DFT results

| Compound | Space group | Case | Theory | Remark | Initial-state Ga 2p binding-energy shift from the perfect crystal (mean over 3 atoms 3.0 Å from the defect's centre) [eV] | Initial-state Ga 2p binding-energy shift from the perfect crystal (mean over 4 atoms 4.3 Å from the defect's centre) [eV] |
|---|---|---|---|---|---|---|
| zinc-blende GaAs | F-43m | Sn on Ga's site next to interstitial H, charge 0 | DFT (r2SCAN) | such values missed their lab check, which had only other elements; one k-point can split like atoms by about 0.3 eV | -0.03 | -0.01 |